Simulation summary

## Hf6InN (space group R-3), (3-2-12) surface
r2SCAN meta-GGA results
surface energy per unit area: 1.8 J m⁻²

## (010)-oriented KCuSe2 surface (space group Pmmm)
r2SCAN+rVV10 results
surface energy per unit area: 0.4 J m⁻²

## (001)-oriented Li3SrPd surface (space group I4mm)
r2SCAN meta-GGA results
surface energy per unit area: 0.4 J m⁻²

## (11-20)-oriented MnTi3Se6 surface (space group R-3)
r2SCAN meta-GGA results
surface energy per unit area: 0.5 J m⁻²

## (11-20)-oriented La2Fe2Co15 surface (space group R-3m)
r2SCAN meta-GGA results
surface energy per unit area: 2.0 J m⁻²

## (111)-oriented La3GdO surface (space group Pm-3m)
r2SCAN meta-GGA results
surface energy per unit area: 0.8 J m⁻²

## (102)-oriented Ag2BeSiTe4 surface (space group I-4)
r2SCAN meta-GGA results
surface energy per unit area: 0.4 J m⁻²

## (101)-oriented marcasite FeS2 surface (space group Pnnm), without spin polarization
r2SCAN meta-GGA results
surface energy per unit area: 1.0 J m⁻²

## CaY2BeO5 (space group Pna21), (210) surface
r2SCAN meta-GGA results
surface energy per unit area: 1.4 J m⁻²

## (100)-oriented defect chalcopyrite MnGa2S4 surface
r2SCAN meta-GGA results
surface energy per unit area: 0.6 J m⁻²

## (100)-oriented Sr2Nb5O9 surface (space group P4/mmm)
r2SCAN meta-GGA results
surface energy per unit area: 1.3 J m⁻²

## (001)-oriented Ba2Ca2P2O surface (space group I4/mmm)
r2SCAN+rVV10 results
surface energy per unit area: 0.4 J m⁻²

## CaMnFeGe2 (space group I-4m2), (001) surface
r2SCAN meta-GGA results
surface energy per unit area: 1.1 J m⁻²

## (0001)-oriented HgTi3N2 surface (space group P63/mmc)
r2SCAN meta-GGA results
surface energy per unit area: 1.9 J m⁻²

## (221)-oriented L12 Pt3In surface (space group Pm-3m)
r2SCAN meta-GGA results
surface energy per unit area: 1.6 J m⁻²

## (112)-oriented α-BeSO4 surface
r2SCAN meta-GGA results
surface energy per unit area: 0.6 J m⁻²